Calculated properties

Task: estimate the DD-PBE0 on HSE06 geometries result for a vacancy of N in wurtzite GaN (P63mc) (charge +2, spin 1/2, about C3v symmetry, nucleus: Ga with 3 N at 1.89 to 1.90 Å, with the most spin, mean of 3 alike) (remark: this charge is never the stable one; the isotropic part lacks core polarization).
Answer: isotropic ⁶⁹Ga hyperfine coupling a 70.7 MHz and axial ⁶⁹Ga hyperfine coupling b (A∥ = a + 2b) 27.5 MHz

Q: What does HSE06 hybrid DFT give for a C atom occupying an O lattice site complexed with a F atom occupying an O lattice site in β-Ga$_{2}$O$_{3}$ (C2/m) (charge 0, spin 1/2, on the O site with 3 Ga at a mean 1.91 Å and the O site with 3 Ga at a mean 1.87 Å, about C1 symmetry, nucleus: Ga with 3 O at 1.87 to 1.91 Å and 1 C at 1.89 Å, 1.89 Å from the atom with the most spin) (remark: this charge is never the stable one; the isotropic part lacks core polarization)?
A: The isotropic ⁶⁹Ga hyperfine coupling a is -181 MHz and the axial ⁶⁹Ga hyperfine coupling b (A∥ = a + 2b) is 6.44 MHz.